{"formula": "rutile TiO2", "case": "osmium on the titanium site (OsTi), spin magnetic moments of 0 and 1 μB in charge states +4 and +3, respectively", "xc": "HSE06", "remark": "an unsure charge correction; depends on the cell's size; the host also self-traps holes; such barriers missed their lab check, and real ones can be far lower", "classical hole trapping barrier from configuration-coordinate potential energy curves, defect charge +3 before capture [eV]": 0.00, "activation barrier for capture of a hole at charge +3, Marcus model [eV]": 0.00}
{"formula": "4H-SiC", "sg": "P63mc", "case": "C on Si's site next to interstitial F, on the hexagonal site of Si, net spin 1 μB at charge 0 and 0 μB at charge -1, in a metastable form at charge -1", "xc": "DD-r²SCAN", "remark": "one charge is never the lowest (negative U); the pair isn't bound at some charges; from an extrapolated curve; such barriers missed their lab check, and real ones can be far lower", "classical hole trapping barrier from configuration-coordinate potential energy curves, defect charge -1 before capture [eV]": 0.82}
{"formula": "ordered Hf0.5Zr0.5O2", "sg": "Pc, monoclinic", "case": "aluminum–hydrogen complex (Al_Zr–H_i), spin magnetic moments of 0 and 1 μB in charge states 0 and -1, respectively", "xc": "DD-r²SCAN", "remark": "one charge is never the lowest (negative U); from an extrapolated curve; such barriers missed their lab check, and real ones can be far lower", "classical electron-capture energy barrier from the crossing of the configuration-coordinate curves, initial charge 0 [eV]": 0.05, "non-radiative electron-capture barrier by Marcus theory, starting from charge state 0 [eV]": 0.06}
{"formula": "AlN", "case": "oxygen on the nitrogen site (ON), spin magnetic moments of 0 and 1 μB in charge states +1 and 0, respectively", "xc": "HISS", "remark": "one charge is never the lowest (negative U); from an extrapolated curve; such barriers missed their lab check, and real ones can be far lower", "classical electron-capture energy barrier from the crossing of the configuration-coordinate curves, initial charge +1 [eV]": 0.11, "non-radiative electron-capture barrier by Marcus theory, starting from charge state +1 [eV]": 0.13}
{"formula": "baddeleyite (ZrO2)", "case": "technetium on the zirconium site (TcZr), spin magnetic moments of 2 and 3 μB in charge states +1 and 0, respectively", "xc": "r2SCAN", "remark": "the host also self-traps holes; from an extrapolated curve; such barriers missed their lab check, and real ones can be far lower", "classical hole trapping barrier from configuration-coordinate potential energy curves, defect charge 0 before capture [eV]": 0.03}
{"formula": "CdTe", "case": "tellurium self-interstitial (Te_i), spin magnetic moments of 1 and 0 μB in charge states +1 and 0, respectively", "xc": "HSE06", "remark": "from an extrapolated curve; such barriers missed their lab check, and real ones can be far lower", "classical hole trapping barrier from configuration-coordinate potential energy curves, defect charge 0 before capture [eV]": 0.01}
{"formula": "monoclinic HfO2", "sg": "P21/c, monoclinic", "case": "tin–tantalum complex (SnHf–TaHf), spin magnetic moments of 1 and 0 μB in charge states 0 and -1, respectively", "xc": "r2SCAN", "remark": "one charge is never the lowest (negative U); from an extrapolated curve; such barriers missed their lab check, and real ones can be far lower", "classical electron-capture energy barrier from the crossing of the configuration-coordinate curves, initial charge 0 [eV]": 0.00}
{"formula": "cubic Y2O3", "sg": "Ia-3, cubic", "case": "iron on the yttrium site (FeY), on Y bonded to 6 O at 2.28 Å on average, magnetization 5 μB per cell at charge 0 and 4 μB per cell at charge -1", "xc": "r2SCAN", "remark": "such barriers missed their lab check, and real ones can be far lower", "classical electron-capture energy barrier from the crossing of the configuration-coordinate curves, initial charge 0 [eV]": 0.13, "non-radiative electron-capture barrier by Marcus theory, starting from charge state 0 [eV]": 0.10}